crystal & case & functional & calculated E$_{gap}$ [eV] \\
\hline
lutetium vanadium oxide LuVO$_4$ & (001)-oriented film, ~8 Å thick, indexed on the ordered crystal's axes, outermost O replaced by S & PBEsol+DMFT & 0.60 \\